At the rev-vdW-DF2 level, neutral V_Cu in hexagonal PdCu₃ [P6₃/mmc, No. 194] (cell size N_atoms = 24) (remark: doubtful) shows a DOS within ~0.4 eV of EF of 0.374 states/eV per atom.
In the lab, undoped Ag2GeTe3 (phase not stated) shows a band gap of 0.25 eV (electrical). According to HSE06, Nb_Ge in monoclinic Ag₂GeTe₃ [Cc, No. 9] (1 in every 6 substituted) has a calculated largest energy gap near the Fermi level of 0.275 eV, a calculated gap between the highest occupied and lowest unoccupied levels of 0.275 eV, a net spin magnetization integrated over the cell of 1 μB and a maximum site-projected spin moment of 0.676 μB.
At the HSE12s level, Zr8C4O [P-4m2] shows a DOS within ~0.4 eV of EF of 0.393 states/eV per atom.
According to HSE06, neutral Ga_P (next to 2 Ga and 2 In) in triclinic In₄GaP₂As₃ [P1, No. 1] (30-atom simulation cell, with respect to the elemental phases) (remark: doubtful: it includes the strain energy of another functional's geometry) has a ΔEf of 2.35 eV.
At the SCAN+rVV10 level, Be substituting for Ge in rutile GeO2 [P42/mnm] (1 in 16) (remark: doubtful: it includes the strain energy of another functional's geometry) shows a substitution energy of 3.06 eV.
According to r2SCAN, a (100)-oriented monoclinic BaAg₂SiS₂Te₂ surface [C2, No. 5] (7.1 Å slab) has a γ_surf of 0.24 J/m2.
At the r2SCAN level, a (001)-oriented monoclinic VB₃ surface [C2/m, No. 12] (16.5 Å slab) shows a workfunction of 4.38 eV.
At the r2SCAN level, the (010) surface of Y6RuRh5 [Cmmm] (7.2 Å film) shows a DOS within ~0.2 eV of EF of 0.629 states/eV per atom.
According to HSE06, a neutral Sb vacancy (site 5 of 6) in In7AsSb6 [R3m] (42-atom cell, from the pure elements) (remark: doubtful: it includes the strain energy of another functional's geometry) has a ΔEf of 2.84 eV.
At the AM05 level, Rb_Sr in orthorhombic SrCuO₂ (dopant: Rb, 25%) shows a DOS within ~0.4 eV of EF of 0.215 states/eV per atom.
According to PBEsol, hexagonal Ni₃InBi [P-6m2, No. 187] (remark: without LO-TO splitting) has a highest Γ-point phonon frequency of 253 cm⁻¹.
According to MACE-MPA-0 (machine-learned potential), cubic LiMoOsAl [F-43m, No. 216] has a bulk modulus K of 218 GPa.
At the SOGGA level, Ag_Pd in rhombohedral Sc₄RhPd₂Ga [R-3m, No. 166] (1 in every 8 substituted) (remark: doubtful: it includes the strain energy of another functional's geometry) shows a substitution energy of 1.12 eV.
According to r2SCAN, LaIrRhSnP [P4/nmm] has a DOS within ~0.2 eV of EF of 0.359 states/eV per atom.
At the r2SCAN+rVV10 level, a (010)-oriented monoclinic InGa₂AlO₆ surface [C2/c, No. 15] (9.0 Å slab) shows a CBM depth below vacuum of 5.12 eV.
At the LC-ωPBE level, Cd6ZnHgS6Te2 [P1] shows a calculated bandgap energy of 5.75 eV.
According to r2SCAN+rVV10+SOC, tetragonal Zr₂PtNi₂ [P4/mbm, No. 127] has a DOS within ~0.4 eV of EF of 0.640 states/eV per atom.
At the r2SCAN level, neutral Niᵢ in hexagonal Y₈Ni [P-62m, No. 189] (cell size N_atoms = 27) shows a largest displacement of a host atom of 0.772 Å.
According to PBEsol, a (110) film of Mg4AgIn5 (about 9 Å thick, with Ga for the outermost In) (remark: doubtful: a label or description may not fit the structure that was computed) has a substituent–host nearest-neighbor distance in the film of 2.834 Å.
At the r2SCAN level, NiCu6Zn [P4/mmm] shows a lattice constant a of 5.076 Å and a unit cell dimension c of 3.571 Å.
At the MEAM (force field) level, a (010)-oriented monoclinic CoCu₃ surface [C2/m, No. 12] (7.4 Å slab) shows a γ_surf of 1.51 J/m2.
At the SevenNet-l3i5 (machine-learned potential) level, triclinic Pt₃Cu₄Pb [P-1, No. 2] shows a V/N of 15.0 Å3/atom.
At the r2SCAN level, Sc2Mo2Cr7Co [P21] (middle pair) shows a closest separation of the Co atom pair of 4.187 Å.
According to r2SCAN, neutral V_In in monoclinic Ag₂In₂GeO₆ [C2/m, No. 12] (33-atom simulation cell, with respect to the elemental phases) has a ΔEf of 7.18 eV.
According to r2SCAN, Y_Sr in tetragonal Sr₂Zn₄AlSn₃ [P-4m2, No. 115] (1 in every 8 substituted) has a substitution energy of 0.42 eV.
At the PBEsol level, neutral Cᵢ in trigonal LaSc₂NO₂ [P-3m1, No. 164] (cell size N_atoms = 54) shows a DOS within ~0.4 eV of EF of 0.247 states/eV per atom.
According to PBEsol, the (11-20) surface of Ba4N2HBr [R-3m] (4.0 Å film) has a γ_surf of 0.27 J/m2.
According to r2SCAN, hexagonal Nb₂CN [P6₃/mmc, No. 194] has a lattice constant a of 3.123 Å, a unit cell dimension c of 10.62 Å, a crystallographic density Dx of 7.843 g/cm^3, a nearest-neighbor distance averaged over all atoms of 2.219 Å and a shortest nearest-neighbor distance of 2.198 Å.
According to HSE06, neutral V_Al (next to 1 Al) in monoclinic Ca₅Al₄ [C2/m, No. 12] (cell size N_atoms = 36) has a DOS within ~0.4 eV of EF of 0.530 states/eV per atom.
According to PET-OMat-S (machine-learned potential), orthorhombic Hf₂TaCo₄Ge₂Si₂ [Imm2, No. 44] has a bulk modulus K of 182 GPa.
At the HSEsol level, hexagonal Mg₆ZnIn₂ [P-62m, No. 189] shows a DOS within ~0.4 eV of EF of 0.344 states/eV per atom.
According to r2SCAN+D3(BJ), a (100)-oriented orthorhombic Sr₂Cu₃O₅ surface [Cmmm, No. 65] (5.8 Å slab) has a workfunction of 3.84 eV.